| formula | symmetry | case | method | remark | log10 of the vacancies per host atom needed to trap half of the He (100 °C) | log10 of the vacancies per host atom needed to trap half of the He (400 °C) | log10 of the vacancies per host atom needed to trap half of the He (800 °C) |
|---|---|---|---|---|---|---|---|
| ScAl | Pm-3m | He trapped at a vacancy of Sc | PBEsol on rescaled r2SCAN geometries | not checked against measurements | -23.4 | -13.0 | -8.2 |
| vanadium disilicide (VSi₂) | P6₂22, #180 | He trapped at a vacancy of V | r2SCAN+rVV10 on rescaled r2SCAN geometries | not checked against measurements | -51.4 | -28.4 | -17.7 |